Computed values

Crystal, Symmetry, Theory, ⟨d⟩ from the Zn site to its 6 NNs [Å]
zinc pyroarsenate, "C2/m, monoclinic", PBEsol, 2.114